DFT results

B3Be3F4NaO9Sr3 (space group R3m) was studied in HSEsol, where its ΔHf equals -3.10 eV/atom.
Within r²SCAN, DyLiO2 (space group Pnma) is found to have a ΔHf of -3.20 eV/atom.
N4Ti2Zr (space group Cmcm) was studied in r²SCAN, where its ΔHf equals -1.73 eV/atom.
Within r²SCAN, OSeTh (space group P4/nmm) is found to have a ΔHf of -3.23 eV/atom.
ordered In1.75Al0.25Se5 (space group Cm) was studied in r2SCAN+rVV10, where its ΔHf equals -0.46 eV/atom.
Within r²SCAN, Cd9Pd4Y11 (space group Cmmm) is found to have a ΔHf of -0.59 eV/atom.
Within vdW-DF3-opt2, Ga2Te3 (space group Cc) is found to have a ΔHf of -0.28 eV/atom. When Ga2Te3 (α, F-43m) is measured, the formation enthalpy is -239 kJ/mol, or -0.495 eV/atom.
Ag2GeO3 (space group P2_12_12_1) was studied in r²SCAN, where its ΔHf equals -0.97 eV/atom.
KZr2Te4 (space group R-3m) was studied in r2SCAN+rVV10, where its ΔHf equals -1.13 eV/atom.
Within r²SCAN, InPt2Sb (space group P-6m2) is found to have a ΔHf of -0.57 eV/atom.
BiMo8O48Sc15 (space group Fmm2) was studied in r2SCANh, where its ΔHf equals -2.96 eV/atom.
Hg3S4TeZn2 (space group Imm2) was studied in r2SCAN+rVV10, where its ΔHf equals -0.45 eV/atom.
Ti4GeSi7C (space group I212121) (no spin) was studied in r²SCAN, where its ΔHf equals -0.29 eV/atom.
wurtzite ZnTe (space group P63mc) was studied in r²SCAN, where its ΔHf equals -0.56 eV/atom. When ZnTe (zincblende, F-43m) is measured, the formation enthalpy is -120.5 kJ/mol (298 K).
Ac2RuO6 (space group P21/c) was studied in r²SCAN, where its ΔHf equals -2.54 eV/atom.
C32MgNi7O32 (space group R3) was studied in r2SCAN+rVV10, where its ΔHf equals -0.60 eV/atom.
N3TaTh (space group Pnma) was studied in HSE06, where its ΔHf equals -1.57 eV/atom.
Mn4O8Rb (space group C2/m) was studied in r²SCAN, where its ΔHf equals -2.07 eV/atom.
μ-phase Ni6Ta7 was studied in r²SCAN, where its ΔHf equals -0.27 eV/atom.
Cu6Sm3Sn5 (space group Immm) was studied in r²SCAN, where its ΔHf equals -0.45 eV/atom.
BaCu2Ga2 (space group I4/mmm) was studied in r²SCAN, where its ΔHf equals -0.27 eV/atom.
B4Co19Si8 (space group C2) was studied in r²SCAN, where its ΔHf equals -0.33 eV/atom.
Within r²SCAN, Ba3Cr2O8 (space group R-3m) is found to have a ΔHf of -2.73 eV/atom.
Within r²SCAN, CsIr2O6 (space group Fd-3m) is found to have a ΔHf of -1.04 eV/atom.